Compound; Space group; Functional; Formation energy [eV/atom]
Li3Zn2ScS5; P3m1; DFT-r2SCAN; -1.43